crystal	system	method	remark	ΔE_seg^s, bulk Ru substitutional site → SiC fracture surface (negative if segregation is favored) [eV]
fluorine at the coincidence-lattice interface between Ru(0001) and the Si-terminated (111) face of cubic 3C-SiC	1 solute per 0.76 nm², 4:3 surface unit cell match, twist angle 30°, SiC strain 1.4% and 1.4%	DFT (r2SCAN)	not checked against measurements; an idealized interface, with no sites tried inside the SiC; includes a transfer of charge that parted faces wouldn't have	-7.47